Crystal, Case, Method, Remark, Electron affinity [eV]
MoS2, "sheet, -1.6% biaxial strain in its plane", GGA-PBE, -, 3.93
Hf3S4Se2, "2D sheet, biaxially strained in plane by -0.75%", GGA-PBE, -, 5.06
TiHf2S3Se3, "2D sheet, biaxially strained in plane by +3%", GGA-PBE, doubtful, 5.30
tungsten diselenide (WSe2), 2D sheet, HSE, -, 3.28